Computed values

With r2SCAN meta-GGA, we obtain for an I$_\text{Te}$ center in ordered YTe$_{0.5}$Se$_{0.5}$ (space group P4mm) (1 in 8) a lattice constant a of 4.122 Å, a lattice constant c of 6.348 Å, a mean distance from the doped site to its 6 nearest neighbours of 3.127 Å and a change in volume per atom of 0.403 %.